Computed values

CsRb₃S₂ (P4̄m2) / SevenNet-l3i5+D3(BJ) (machine-learned potential) / volume 40.2 Å³/atom